Compound & Space group & Case & Functional & Remark & Result \\
\hline
hexagonal GST124 & R-3m & neutral Te-site vacancy, site 6c at 0 0 0.13, Te-rich & r2SCAN+rVV10 & - & defect formation energy 1.6 eV \\
alpha-magnesium sulphate & - & hole trapped by its own lattice distortion & r2SCAN & - & self-trapping energy 0.91 eV; energy level above the valence band maximum 2.49 eV; lattice distortion energy 1.58 eV; hopping activation energy E_a 0.09 eV \\
Ca3Zn3Te2O12 & Ia-3d & Li on Zn's site & r2SCAN with HSE06 band edges & further charges may be stable & unpaired electron count at charge 0 1; unpaired electron count at charge -1 0.00 \\
(103)-oriented Sr2Ca2P2O surface & I4/mmm & outermost layer half a layer of Sr2Ca, subsurface P & r2SCAN & - & calculated E_gap at the surface 0.63 eV \\
Cu2MgSnTe4 & I-4 & Nd-on-Cu substitution, site 2c at 0 0.5 0.25 & r2SCAN+rVV10 with HSE06 band edges & further charges may be stable & zero-phonon energy for hole capture at a centre of charge +1 0.36 eV; E_rel (h⁺ capture at q = +1) 0.23 eV; ⟨ħω⟩ (h⁺ capture, initial q = +1) 10 meV; lower-bound Huang-Rhys factor for capture of a hole by the defect with charge +1 23.6; classical activation barrier to radiationless hole capture at a centre of charge +1 0.02 eV \\
GaSbP (P content 24.4%) & F-43m & randomly substituted solid solution & r2SCAN+rVV10 & - & volume per atom 26 Å³/atom \\
sinoite (disilicon dinitride oxide) & - & B–vacancy complex (B_Si–V_O) & r2SCAN & the host may rearrange around B_Si–v_O(-3); B_Si–v_O(-3) may not be converged; at or just beyond a band edge in HSE06 & (3−/−) CTL above the VBM 6.22 eV \\
lakargiite (calcium zirconium oxide) & - & Fe-on-Zr substitution & r2SCAN with HSE06 band edges & - & emission linewidth at 300 K for electron capture by the 0 charge state 0.73 eV \\
La6WO12 & R-3 & neutral La-site vacancy, La-rich & r2SCAN & - & defect formation energy 12.2 eV \\
AgMoSbO6 & P-31c & O vacancy & r2SCAN with HSE06 band edges & further charges may be stable; The perfect crystal gains by a distortion that a defect or a carrier set off in another calculation, so it is probably unstable at 0 K, and these numbers are for the undistorted form & (0/2+) CTL above the VBM 0.70 eV; (0/2+) CTL below the CBM 0.64 eV \\
Mg5ZnO6 & C2/m & Dy-on-Zn substitution & r2SCAN with HSE06 band edges & 4f levels left out & (0/+) CTL above the VBM 5.46 eV; (0/+) CTL below the CBM 0.04 eV \\
zircon-type lutetium orthovanadate & - & Mg-on-Lu substitution & HSE06 & further charges may be stable & (0/+) CTL above the VBM 0.34 eV; (0/+) CTL below the CBM 4.14 eV; (−/0) CTL above the VBM 0.73 eV; (−/0) CTL below the CBM 3.75 eV \\